{"compound": "W (110), bare", "system": "reaction MoO2Cl2 → MoO2Cl* + Cl* at a full inhibitor layer of trimethoxy(propyl)silane (bound by Si(nPr)(OMe)3 → SiC5H13O2* + CH2O* + ½ H2; 2.0 per nm²), in-plane cell area 1.48 nm², pressure of the gas 10 Pa", "method": "transition-state theory on optB88-vdW//r²SCAN+rVV10", "remark": "not checked against measurements; the adsorbed precursor is ionized, so this holds only at about one per cell; the inhibitors move aside, over an unknown barrier; the product can fall back, so it assumes a further step that takes 1 s; with estimated vibrations", "log10 of the net rate per site in s⁻¹, ignoring competing reactions (250 °C)": 3.8, "log10 of the net rate per site in s⁻¹, ignoring competing reactions (400 °C)": 0.0, "log10 of the net rate per site in s⁻¹, ignoring competing reactions (550 °C)": -2.5}
{"compound": "Si-Si bond cleavage in SiH2F-SiH3 (a cluster model of silicon) by HF in aqueous solution", "system": "plus 3 explicit H2O, etchant conc. 1 M, proceeding associatively", "method": "ωB97M-V/SMD//B3LYP-D4", "remark": "this method missed its lab check", "gas-phase electronic part of the Gibbs energy barrier at 25 °C [kJ/mol]": 93.8, "continuum solvation part of the Gibbs energy barrier at 25 °C [kJ/mol]": -56.2, "zero-point part of the Gibbs energy barrier at 25 °C [kJ/mol]": 2.3, "thermal enthalpy part of the Gibbs energy barrier at 25 °C [kJ/mol]": 2.3, "entropic (-TΔS) part of the Gibbs energy barrier at 25 °C [kJ/mol]": 41.5}
{"compound": "interstitial O near the interface of amorphous Al2O3 on amorphous InGaZnO4", "system": "5.3 Å into the amorphous InGaZnO4 from interface 2, bonded to 1 Ga + 1 O + 1 Zn at charge +2, bonded to 1 Ga + 2 In at charge -2", "method": "HISS", "remark": "one site in one model; the defect moves or rebonds away from this site; its depth differs with its charge; the same calculation in HSE06 missed its lab check", "transition level above valence band of amorphous InGaZnO4 (+2/+1) [eV]": 1.54}
{"compound": "an intermediate of the gas-phase ligand exchange MoO2I2 + BH3 → MoH(O)2I + BH2I", "system": "singlet, with both the old and the new bonds", "method": "r²SCAN-D4//ωB97X-D3(BJ)", "remark": "not checked against measurements", "enthalpy at 298 K relative to the separated reactants [kJ/mol]": -57.6}
{"compound": "gas-phase reaction CH3C(O)OH + cyclo[OSiH2OSiH2OSiH2OSiH2] → CH3C(O)OSiH2OSiH2OSiH2OSiH2OH", "system": "second reactant: a molecular model of a siloxane ring of four Si; surface modeled: silica", "method": "transition-state theory with Eckart tunneling on PW6B95-D3(BJ)//ωB97X-D3(BJ)", "remark": "not checked against measurements", "log10 of the rate constant in cm³ molecule⁻¹ s⁻¹ (100 °C, high-pressure limit)": -22.6, "log10 of the rate constant in cm³ molecule⁻¹ s⁻¹ (200 °C, high-pressure limit)": -21.1, "log10 of the rate constant in cm³ molecule⁻¹ s⁻¹ (300 °C, high-pressure limit)": -20.1, "log10 of the rate constant in cm³ molecule⁻¹ s⁻¹ (400 °C, high-pressure limit)": -19.4}
{"compound": "[MoOF(OH)3]⁻ + HF = [MoOF2(OH)2]⁻ + H2O (aqueous)", "method": "ωB97M-V/SMD//B3LYP-D4 with no outer waters", "remark": "not checked against measurements, and ωB97M-V/SMD's mean absolute error on binding constants is 8.1 log units", "log10 of the equilibrium constant at 25 °C": 7.2, "standard Gibbs energy of reaction at 25 °C [kJ/mol]": -41.0}
{"compound": "the product complex of the gas-phase ligand exchange Hf(CH3O)4 + AlH3 → HfH(CH3O)3 + AlH2(CH3O)", "system": "singlet", "method": "PBE0-D3(BJ)//ωB97X-D3(BJ)", "remark": "not checked against measurements", "enthalpy at 298 K relative to the separated reactants [kJ/mol]": -171.8}
{"compound": "free-standing (011) slab of polar orthorhombic (Pca21) ZrO2 with 8 cation layers", "system": "polar direction c, O exchanged for NH at a coverage of 1 per 38 Å² per face, face signs follow the as-cut polarization", "method": "PBEsol on r²SCAN+rVV10 geometries", "remark": "not checked against measurements", "energy of the crystal that it was cut from relative to the bulk monoclinic (P21/c) phase [meV per cation]": 52.3}
{"compound": "rearranged configuration of the OH-covered amorphous InGaZnO4 surface after exchange of 6.9 OH groups per nm² for F", "system": "removal of one surface atom as InF3(g), in-plane supercell area: 1.16 nm2", "method": "r²SCAN+rVV10", "remark": "not checked against measurements; an upper bound; one patch of a glass that a learned potential made", "removal energy (at the easiest site found, with any ligands taken from the surface) [eV]": 5.17}
{"compound": "isolated neutral Tc–Pt atom pair", "system": "lowest-energy state found, zero impact parameter, as a function of c.m. collision energy", "method": "scalar-relativistic PBE0", "remark": "not checked against measurements", "distance of closest approach (at 300 eV) [Å]": 0.961, "distance of closest approach (at 1000 eV) [Å]": 0.730, "distance of closest approach (at 3000 eV) [Å]": 0.535}
{"compound": "elementary step CH2CHCHCH2O* + * → CH2CHCHCHO* + H* on Ir(211)", "method": "harmonic transition-state theory on optB88-vdW//rev-vdW-DF2", "remark": "the same calculation in rev-vdW-DF2 missed its lab check on barriers", "log10 of the forward rate constant in s⁻¹ (200 °C)": 6.2, "log10 of the forward rate constant in s⁻¹ (300 °C)": 7.3, "log10 of the forward rate constant in s⁻¹ (400 °C)": 8.1, "log10 of the backward rate constant in s⁻¹ (300 °C, per site at unit coverages)": 0.8}
{"compound": "gaseous InBr2⁺", "system": "cation of: indium dibromide", "method": "ωB97M-V//ωB97X-D3(BJ)", "ground-state spin multiplicity": 1}
{"compound": "Zr2Si", "space_group": "I4/mcm, #140", "system": "Zr vacancy", "method": "RPBE + dilute-defect thermodynamics", "remark": "the same calculation in r2SCAN missed its lab check on diffusion in compounds", "effective (Arrhenius) formation energy at 300 °C (stoichiometric crystal) [eV]": 3.53, "effective (Arrhenius) formation energy at 300 °C (0.2 at.% excess Si) [eV]": 2.76, "effective (Arrhenius) formation energy at 300 °C (0.2 at.% excess Zr) [eV]": 4.59}
{"compound": "cyclo[CH(SiI)CHCHCHCH]* → Cp(ads) + SiI* on the Si-terminated (110) surface of Mo3Si", "method": "harmonic transition-state theory on rev-vdW-DF2", "remark": "this method missed its lab check on barriers; the barrier may be far too high, as the path may not begin at the reactant's lowest pose; no saddle was found on the path", "log10 of the forward rate constant in s⁻¹ (200 °C)": 7.1, "log10 of the forward rate constant in s⁻¹ (300 °C)": 8.3, "log10 of the forward rate constant in s⁻¹ (400 °C)": 9.1, "log10 of the backward rate constant in s⁻¹ (300 °C, per site at unit coverages)": 7.9}
{"compound": "NO on the mixed nitrogen/titanium-terminated TiN (100) surface", "method": "rev-vdW-DF2", "remark": "this method missed its lab check on binding energies", "harmonic free energy of adsorption at 10 Pa (200 °C) [eV]": -0.66, "harmonic free energy of adsorption at 10 Pa (300 °C) [eV]": -0.40, "harmonic free energy of adsorption at 10 Pa (400 °C) [eV]": -0.15}
{"compound": "Al3Sc", "space_group": "Pm-3m, #221", "system": "isolated [111] wire in vacuum, 1.68 nm in diameter,, wire stoichiometry Al69Sc23, 92 atoms in the 1D unit cell, temperature 300 K, axial current flow", "method": "PBEsol on rescaled r²SCAN geometries", "remark": "not checked against measurements; the k-mesh may miscount a channel", "ballistic conductance [G₀]": 5.69, "ballistic conductance per cross-sectional area [×10¹⁵ S/m²]": 0.200, "ratio to the bulk's ballistic conductance per area": 0.364, "ratio to the bulk's conductivity (at the same constant relaxation time)": 0.0756}
{"compound": "Al-doped HfO2/SiO2 on Si(001)", "system": "O atom (bonded to 2 Si at 1.63 to 1.65 Å with an angle of 147°; 1.6 Å from the defect's centre; 0.1 Å into the Si from the Si/SiO2 interface at the channel's upper face) at a Si dangling bond (backed by two Si and one O) (charge 0; spin moment 1 μB; 0.6 Å into the Si from the Si/SiO2 interface at the channel's upper face) in a stack", "method": "PBEsol ΔSCF on HSE06 geometries", "remark": "atoms' shifts narrowly missed their lab check; one small model of the interface; includes this model's interface dipole", "initial-state part of the O 1s shift (relative to the mean line inside the amorphous SiO2 on the channel's upper face without the defect) [eV]": 0.10, "final-state (screening) part of the O 1s shift (relative to the mean line inside the amorphous SiO2 on the channel's upper face without the defect) [eV]": -1.25}
{"compound": "wurtzite AlN containing 8.33 at.% scandium relative to total cations", "system": "(0001) film, in-plane biaxial strain +1%, a single quasi-random Al44Sc4N48 configuration", "method": "r²SCAN+rVV10", "remark": "not checked against measurements", "longitudinal sound speed along c at open circuit [km/s]": 10.27}
{"compound": "diamond cubic Si", "space_group": "Fd-3m", "system": "C on Si's site next to N on Si's site, charge -1, atom: N with 3 Si at 1.83 Å, part of the defect", "method": "r²SCAN ΔSCF", "remark": "such values missed their lab check; one k-point can split like atoms by about 0.3 eV", "core-level N 1s binding-energy shift (relative to N on Si's site at charge -1) [eV]": 0.28, "initial-state part of the N 1s shift (relative to N on Si's site at charge -1) [eV]": 0.15, "final-state (screening) part of the N 1s shift (relative to N on Si's site at charge -1) [eV]": 0.13}
{"compound": "Sn-substituted perovskite BaTiO3 (6 Sn on Ti sites per 8 formula units)", "system": "SQS, no configurational averaging, zero stress, space group: P4mm", "method": "DFT-PBEsol", "remark": "not checked against measurements", "lowest zone-center optical phonon (40-atom cell, no LO-TO splitting) [cm-1]": 39, "highest zone-center optical phonon (40-atom cell, no LO-TO splitting) [cm-1]": 757}
{"compound": "interstitial C in the Rh(100) subsurface", "system": "most stable subsurface site at depths of 2.15 to 4.3 Å, 1.7 C per nm²", "method": "RPBE on rescaled rev-vdW-DF2 geometries", "remark": "the same calculation in rev-vdW-DF2 missed its lab check on pure metals", "absorption energy (C taken from gaseous CH4 minus 2 H2, negative if exothermic) [eV]": 2.25, "energy relative to C on the surface [eV]": 1.30}
{"compound": "interstitial F at the coincidence interface of C54 TiSi2(001) with Ru(0001)", "system": "one solute atom per 0.79 nm², matched at 1:3 surface cells, rotated by 29.9°, Ru strained by 2% and 1.4%, with a the shortest axis and c the longest", "method": "DFT-PBEsol", "remark": "the same calculation in r2SCAN missed its lab check; an idealized interface, with no sites tried inside the Ru; the conductor would break within itself first", "Rice-Wang change in the work of separation per solute atom (negative if embrittling) (solute on the TiSi2 fracture surface) [eV]": -4.19}
{"compound": "hydroxylated MgO(111), with 13.1 bridging OH per nm²", "system": "loss peak (mostly the O-H stretch of OH bonded to three Mg) in the infrared difference spectrum (after less before, reacting groups only, field normal to the surface, 20 cm-1 line width) of the step O-H* + SiMe3(NMe2) → O-SiMe3* + HNMe2, 0.9 nm² cell", "method": "r²SCAN+rVV10", "remark": "not checked against measurements; the product may have lower forms", "infrared intensity lost (per cell, as that of one line of the same height) [km/mol]": 8.7}
{"compound": "amorphous In-Ga-Zn oxide (In:Ga:Zn = 10:1:1)", "system": "O atom (bonded to 2 In and 1 Ga at 1.87 to 2.31 Å), defect-free, quenched sample 4", "method": "LAK on r²SCAN geometries", "remark": "such values missed their lab check; a learned potential made the glass", "quadrupole coupling C_Q of ¹⁷O [MHz]": 4.64}